formula; system; theory; remark; top-minus-bottom electron barrier asymmetry at D = 0, expressed as a voltage [V]
a shorted capacitor of polar (Pca21) Hf0.5Zr0.5O2 (001) between W(110) electrodes; 8 cation planes thick, ordered alloy, bcc W strained to fit the film, abrupt single-domain model, polarization counted from cubic fluorite, with 1/2 O removed and 1/2 F added for each outermost cation at its top interface; TASK on r2SCAN+rVV10 geometries; "not checked against measurements; such voltages were far off in lab checks, mostly with the wrong sign"; -0.15
shorted MIM capacitor with a wurtzite Al0.67Sc0.33N(0001) dielectric and Pt(111) electrodes; 8 cation planes thick, ordered alloy with zigzag chains of the rarer cation, fcc Pt strained to fit the film, abrupt single-domain model, with Sc in place of all the outermost cations at its top interface; PBEsol on r2SCAN+rVV10 geometries; "not checked against measurements; a band edge may be pinned at the Fermi level; such voltages were far off in lab checks, mostly with the wrong sign"; 0.57